DFT results

compound; symmetry; theory; remark; total energy with respect to the P-62m configuration with 50% unlike-atom pairs [meV/atom]
MoCr2N3; P-62c; r²SCAN; doubtful: it includes the strain energy of another functional's geometry; -75.99